DFT results

YMgCu (space group P-62m) by r²SCAN → shear modulus G 22 GPa, Young modulus 59 GPa
Lu2PbC (space group P63/mmc) by r²SCAN → net magnetization 0.00 μ_B/atom
Hg4FeSe5 (space group Cm) by r²SCAN (remark: the magnetic order is undecided) → net magnetization 0.00 μ_B/atom
RbGaH2 (space group Pnma) by an optimally tuned hybrid with spin-orbit coupling → computed band gap 2.77 eV